First-principles data

Crystal	Symmetry	Functional	Result
Ba2MgIr2Ga	Ibam	DFT (r2SCAN)	Ba 5p orbital occupancy per atom 5.9; centroid of the occupied Ba 5p PDOS (E_F = 0) -13.64 eV; Ir 5d orbital occupancy per atom 8.6; centroid of the occupied Ir 5d PDOS (E_F = 0) -1.89 eV; Ga 4s orbital occupancy per atom 1.4; centroid of the occupied Ga 4s PDOS (E_F = 0) -6.44 eV
Ba3Pt2Ag3	Cmcm	DFT (r2SCAN)	unscreened Drude plasma frequency ħω_p 2.26 eV; minimum unscreened ħω_p over polarizations 1.84 eV; energy of the lowest plasmon mode 20.09 eV; opaque-surface solar absorptance α_sol 53 %; luminous transmittance T_lum for a 10 nm thin film 41 %; width of the hyperbolic region 0.00 eV
C12H12N2O2S	P-1	r2SCAN+rVV10	stiffness coefficient c45 3.8 GPa; stiffness coefficient c46 3.4 GPa; stiffness coefficient c56 0.9 GPa
MgHfRhPd	F-43m	DFT (r2SCAN)	Hf 5d orbital occupancy per atom 3.0; centroid of the occupied Hf 5d PDOS (E_F = 0) -3.02 eV; Rh 4d orbital occupancy per atom 8.5; centroid of the occupied Rh 4d PDOS (E_F = 0) -2.84 eV; Pd 4d orbital occupancy per atom 9.3; centroid of the occupied Pd 4d PDOS (E_F = 0) -4.00 eV
Sc2RhGa2	P4/mbm	DFT (r2SCAN)	average volume per atom 18 A^3/atom
LiTl3F4	Pmn21	r2SCAN shifted to the HSE06 gap	direct absorption edge (α = 1 μm⁻¹) 3.96 eV; calculated absorption onset relative to the band gap 0.34 eV; direct absorption edge (α = 10 μm⁻¹) 4.32 eV; direct-transition absorption coefficient α(589 nm) 0.00 per μm; limiting efficiency of a 0.5-micrometre-thick solar cell based on the direct absorption spectrum 0.1 %
C8H12O2	P21	r2SCAN+rVV10	Pugh's ratio B/G 2.13; longitudinal elastic wave velocity (v_l) 3.98 km s⁻¹; transverse acoustic velocity 2.14 km s⁻¹; mean acoustic wave velocity 2.39 km s⁻¹; Debye temperature θ_D 356 K; theoretical minimum κ_L 1.1 W/(m K)
Ba2BiV2O7(PO4)	P21/c	DFT (r2SCAN)	closest P–O contact distance 1.51 angstrom; closest V–O contact distance 1.66 angstrom; closest Bi–O contact distance 2.27 angstrom; closest Ba–O contact distance 2.77 angstrom